{"compound": "substrate-free HfO2 film 3 cation layers thick, cut parallel to the (001) plane of the tetragonal P42/nmc crystal", "system": "indexing cell: 3.6 × 3.6 × 5.2 Å, adsorbates: none, symmetry: constrained", "method": "r2SCAN+rVV10", "remark": "not checked against measurements; keeps its phase only while its symmetry is held", "surface energy (mean of both faces) [J/m²]": 1.72, "energy relative to the bulk monoclinic (P21/c) phase [meV per cation]": 1036.0, "energy above the lowest structure found for this film [meV per cation]": 14, "magnitude of the difference between its faces' vacuum levels [eV]": 0.00}
{"compound": "a free-standing (011) film of 12 cation layers cut from polar orthorhombic (Pca21) ZrO2", "system": "polar axis c, 1×2 cell, with 1 × (O²⁻ added on the positive face and O²⁻ taken off on the negative face) per 76 Å² cell", "method": "PBEsol on r2SCAN+rVV10 geometries", "remark": "not checked against measurements", "surface energy (mean of both faces) [J/m²]": 1.46, "energy relative to the bulk monoclinic (P21/c) phase [meV per cation]": 339.9, "energy of the crystal that it was cut from relative to the bulk monoclinic (P21/c) phase [meV per cation]": 52.3, "vacuum level at the polarization's positive face minus that at its negative face [eV]": -0.10}
{"compound": "a free-standing (100) film of 6 cation layers cut from polar orthorhombic (Pca21) Hf0.5Zr0.5O2", "system": "polar axis c, Hf and Zr in alternate planes, with 1 × (O replaced by 2 F) on each face per 26 Å² cell", "method": "PBEsol on r2SCAN+rVV10 geometries", "remark": "not checked against measurements", "surface energy (mean of both faces, relative to the crystal and free HF and H2O at 0 K) [J/m²]": 0.01, "energy relative to the bulk monoclinic (P21/c) phase and free HF and H2O at 0 K [meV per cation]": 57.0, "energy of the crystal that it was cut from relative to the bulk monoclinic (P21/c) phase [meV per cation]": 55.2, "energy change from the bare film (per O replaced by 2 F, taking up HF and giving off H2O, negative if favorable) [eV]": -2.447, "vacuum level at the polarization's positive face minus that at its negative face [eV]": -0.18}